Computed values

| Compound | System | Method | Remark | Result |
|---|---|---|---|---|
| wurtzite GaN with 50% Sc on the cation sublattice | (0001) film, εxx = εyy = -1%, single SQS cell (Ga24Sc24N48), single ferroelectric domain | r2SCAN+rVV10 | - | frozen-ion piezoelectric stress coefficient e33 -0.85 C m⁻²; piezoelectric tensor component e33, internal-displacement contribution 3.11 C m⁻²; clamped-ion elastic constant C33 324 GPa |
| gas-phase dissociation SiI(OMe)3 → SiI(OMe)2 + OCH3 | - | PBE0-D3(BJ)//ωB97X-D3(BJ) | not checked against measurements | bond cleavage energy at 0 K 4.80 eV |
| the aqueous cleavage of the Si-N bond of Si(NH2)3-N(SiH3)2 (a cluster model of silicon nitride) by water (helped by NH4⁺) | 3 further explicit waters, etchant at 1 mol/L, associative path | ωB97M-V/SMD//B3LYP-D4 | this method missed its lab check; the change with temperature is unreliable; probably overstates the barrier, as another protonated group would leave first; another path, with a much lower barrier, may be taken instead; ωB97M-V's Si-N barriers are far below those from measured etch rates | Gibbs free energy of activation ΔG‡ at 80 °C for the greatest climb from the reactants or any previously reached minimum 82.9 kJ mol⁻¹; decadic logarithm of the Eyring–Polanyi rate per bond in s⁻¹ at 80 °C with etchant at 1 mol dm⁻³ 0.6 |
| CH3O adsorbed on N-terminated ε-TaN(10-11) | - | rev-vdW-DF2 | this method missed its lab check | ΔE_form with CH4, H2O and H2 gases as the energy reference -1.16 eV |
| elementary step CHCCCH2CHC* + * → CCHCH2CC* + CH* on Ir(111) | - | harmonic transition-state theory on r2SCAN+rVV10//rev-vdW-DF2 | the same calculation in rev-vdW-DF2 missed its lab check on barriers | log10 of the rate constant of the forward reaction in s⁻¹ at 200 °C 0.2; log10 of the rate constant of the forward reaction in s⁻¹ at 300 °C 2.5; log10 of the rate constant of the forward reaction in s⁻¹ at 400 °C 4.1; log10 kb (s⁻¹ per site, unit coverages) at 300 °C -0.4 |
| a Si dangling bond (backed by one Ge, one O and one Si) near the interface of HfO2/SiO2 on Si0.5Ge0.5(001) strained to Si | 0.7 Å into the Si0.5Ge0.5 from interface 1, the upper (001) face of Si0.5Ge0.5 against SiO2, total charge 0, reaction: Si• + HF → Si-F + H | HISS + transition-state theory with a kT/h prefactor | one path at one site in one model; the released atom ends up bonded, not free; an end point may not be fully relaxed; not checked against measurements | log10 of the forward rate constant (s⁻¹) from the ZPE-corrected barrier at 125 °C -1.1; log10 of the forward rate constant (s⁻¹) from the ZPE-corrected barrier at 400 °C 4.9; log10(k_reverse [s⁻¹]) at 125 °C, incl. ZPE -11.1; log10(k_reverse [s⁻¹]) at 400 °C, incl. ZPE -1.1 |
| [Zn(OH)(H2O)5]⁺(aq) | six-coordinate octahedral, total spin 0 | B3LYP-D4/C-PCM with no outer waters | - | O-H bond distance (most positive H) 0.971 Å; zero-point energy 347.7 kJ mol⁻¹; coordination number of Zn 6 |
| amorphous InGaZnO4 of low density (5.53 g/cm³) | O atom (neighbours In at 2.08 Å (which has 5 O), In at 2.12 Å (5 O), In at 2.33 Å (6 O), In at 2.34 Å (6 O)), defect-free, quenched sample 1 | LAK ΔSCF on r2SCAN geometries | not checked against measurements; a learned potential made the glass | O 1s BE shift vs. mean O BE of the defect-free film 0.03 eV |